A neutral As vacancy in CdInAsS (R3m) (As-rich) was studied in r2SCAN+rVV10, where its formation energy equals 2.45 eV.
Within r2SCAN+rVV10, a neutral Se vacancy in GeSe2 (Fdd2) (site 16b at 0.09 0.23 0.09, Se-rich) is found to have a unrelaxed formation energy of 2.08 eV and a change of net moment of 0.0 μB.
Within r2SCAN, the (001) surface of Pd3B (Pnma) (ending in B over Pd) is found to have a surface energy of 1.48 J/m2.
a gadolinium oxyorthosilicate(010) slab (P2_1/c) (terminated by O over GdO, from the bulk band edges) was studied in HSE06, where its electron affinity equals 1.03 eV.
The Ga vacancy in GaAl3N4 (Pmn2_1) was studied in HSE06, where its transition level above valence band (-2/-3) equals 2.87 eV and its transition level below conduction band (-2/-3) equals 2.09 eV.
Within HSE06, a monoclinic double perovskite Sr2InNbO6(010) slab (terminated by O over O, from the bulk band edges) is found to have an ionization potential of 7.71 eV.
Within r2SCAN with HSE06 band edges, the Fe vacancy in iron trigallide (P4_2/mnm) (remark: further charges may be stable) is found to have a unpaired electrons (charge +1) of 1, a unpaired electrons (charge -1) of 1 and a unpaired electrons (charge -2) of 0.00.
A C substitutional on Sb in CdGaSbS (R3m) was studied in r2SCAN+rVV10 with HSE06 band edges, where its transition level above valence band (0/-1) equals 0.03 eV and its transition level below conduction band (0/-1) equals 0.88 eV.
Within r2SCAN with HSE06 band edges, a Cl substitutional on S in gallium sesquisulfide (Imm2) (lattice site 2a (0 0 0.24), growth environment most favourable for its incorporation) is found to have a formation energy with Fermi level at valence band top (charge +1) of -0.61 eV, a formation energy with Fermi level at valence band top (charge -1) of 3.12 eV, a formation energy with Fermi level at valence band top (charge -2) of 5.74 eV and a formation energy with Fermi level at valence band top (charge -3) of 8.52 eV.
A neutral As vacancy in Sc5AsS4 (Immm) (As-rich) was studied in r2SCAN, where its unrelaxed formation energy equals 3.48 eV and its change of net moment equals 0.0 μB.
Within r2SCAN, an A-site-ordered perovskite SrCu3Ru4O12(100) slab (terminated by SrCu3O4 over 2 O and, on the other side, terminated by 2 O over 2 O and 4 Ru) is found to have a mean surface energy of 1.41 J/m² and a mean tensile surface stress averaged over directions of 0.3 N/m.
Within r2SCAN+rVV10 with HSE06 band edges, interstitial H in K3BAs2 (C2/c) is found to have a zero phonon line (electron capture at charge 0) of 1.23 eV, a relaxation energy (electron capture at charge 0) of 0.57 eV, a mean phonon energy (electron capture at charge 0) of 29 meV, a lower bound on the Huang Rhys factor (electron capture at charge 0) of 19.8, a classical barrier to nonradiative capture (electron capture at charge 0) of 0.19 eV and an emission peak if radiative (electron capture at charge 0) of 0.66 eV.